Calculated properties

wurtzite ZnO (P63mc, no. 186), substitutional Cu impurity at the Zn site paired with a vacancy on the Zn sublattice (Cu_{Zn}–V_{Zn}), charge -2, spin 1/2, about Cs symmetry, nucleus: Zn with 4 O at 1.94 to 1.97 Å, 3.29 Å from the atom with the most spin / r2SCAN on HSE06 geometries (remark: the isotropic part lacks core polarization) / ⁶⁷Zn Fermi contact parameter a: -1.82 MHz / b(⁶⁷Zn) (hyperfine convention A∥ = a + 2b): 0.21 MHz
indium gallium zinc oxide InGaZnO4 (P2/m, no. 10), substitutional W impurity at the In site paired with a vacancy on the Ga sublattice (W_{In}–V_{Ga}), Ga and Zn ordered in rows, charge +2, spin 1, on the In site with 6 O at a mean 2.19 Å, about C1 symmetry, nucleus: Zn with 4 O at 1.92 to 2.00 Å, 4.09 Å from the atom with the most spin / PBEsol on HSE06 geometries (remark: the isotropic part lacks core polarization) / ⁶⁷Zn Fermi contact parameter a: -11.4 MHz / b(⁶⁷Zn) (hyperfine convention A∥ = a + 2b): 3.12 MHz
Si-I, In on a lattice site paired with Zn on a lattice site (In_{Si}–Zn_{Si}), charge 0, spin 1/2, about Cs symmetry, nucleus: Zn with 3 Si at 2.32 to 2.38 Å and 1 In at 2.89 Å, part of the defect, 2.38 Å from the atom with the most spin / hybrid DFT (HSE06) (remark: the cell is far too small for this state; the isotropic part lacks core polarization) / ⁶⁷Zn Fermi contact parameter a: -14.3 MHz / b(⁶⁷Zn) (hyperfine convention A∥ = a + 2b): 7.82 MHz